- V_O defect in amorphous In-Ga-Zn oxide, In/Ga/Zn = 3/1/2, mean over O sites bonded to 3 In + 1 Ga: r2SCAN meta-GGA (remark: a learned potential made the glass; not checked against measurements) energy relative to the average O site, charge +2 -0.03 eV
- single Al dopant replacing a host atom 1.8 Å under the Cu(100) surface: RPBE on rescaled rev-vdW-DF2 geometries (remark: the same calculation in rev-vdW-DF2 missed its lab check on pure metals) E_sub (Al replacing Cu, solid Al and Cu as references) -0.64 eV, segregation energy E_seg with respect to the same type of site at a depth of 5.4 Å (negative if this site is favoured) 0.06 eV